First-principles data

bare W(110) substrate, ordered monolayer of the alcohol C4H10O (R-OH → RO* + ½ H2, R = butyl), 4.04 molecules per nm², 2 per cell / r2SCAN+rVV10 on rev-vdW-DF2 geometries (remark: this kind of calculation missed its lab check; such changes were mostly too negative) / Φ_coated − Φ_uncoated -2.31 eV
bare rutile TiO2(110), ordered monolayer of the thiol C8H18S (R-SH → RS* + H*, R = octyl, H* on a surface anion), 2.61 molecules per nm², 1 per cell / optB88-vdW on rev-vdW-DF2 geometries (remark: this kind of calculation missed its lab check; sensitive to the slab's thickness; such changes were mostly too negative) / work function change upon coating (vacuum level shift, no band bending) -0.74 eV
adsorbate-free monoclinic HfO2(-111) surface, ordered monolayer of the thiol C12H23F3S (R-SH → RS* + H*, R = 12,12,12-trifluorododecyl, H* on a surface anion), 2.29 molecules per nm², 1 per cell / optB88-vdW on rev-vdW-DF2 geometries (remark: this kind of calculation missed its lab check; such changes were mostly too negative) / work function change upon coating (vacuum level shift, no band bending) -0.43 eV
bare Cu(100) substrate, ordered monolayer of the thiol C12H26S (R-SH → RS* + ½ H2, R = dodecyl), 4.51 molecules per nm², 2 per cell / r2SCAN+rVV10 on rev-vdW-DF2 geometries (remark: this kind of calculation missed its lab check; without the metal adatoms that real thiolates bind; such changes were mostly too negative) / Φ_coated − Φ_uncoated -1.96 eV